First-principles data

Compound  Space group  System  Functional  Remark  Result
HfPdSi  Pnma  (010) surface plane, 7.7 Å slab  PW91  doubtful: it includes the strain energy of another functional's geometry  surface energy γ 2.2 J/m^2
ordered NbS₁.₅Te₀.₅  Pmn2₁  atomically thin sheet, 3-layer  PBE+D3(BJ)  doubtful  work function 5.7 eV